With PET-OMAD-S (machine-learned potential), we obtain for CaTlScN2 (R3m) a formation energy of -0.91 eV per atom.

With PBE, we obtain for zinc-blende cadmium selenide (F-43m) a formation energy of -0.62 eV per atom. In the lab, CdSe (P63mc) shows a formation enthalpy of -136 kJ/mol.

With MACE-MPA-0 (machine-learned potential), we obtain for NaLiCu2TiSe4 (P-42m) a formation energy of -0.88 eV per atom.

With PBEsol, we obtain for In3Al3As5P (Cm) a formation energy of -0.31 eV per atom.

Calculations on molybdenum monoarsenide (MoAs) (P63/mmc) with MACE-MPA-0 (machine-learned potential) yield a formation energy of -0.20 eV per atom.

With PET-OMAD-S (machine-learned potential), we obtain for RuCuAl4 (I422) a formation energy of -0.33 eV per atom.

Calculations on MnFe2CoNi2 (P2/m) with PET-OMat-S (machine-learned potential) yield a formation energy of -0.01 eV per atom.

With PBEsol, we obtain for YMn6Si4Ge2 (P6/mmm) (remark: doubtful: it includes the strain energy of another functional's geometry) a formation energy of -0.45 eV per atom.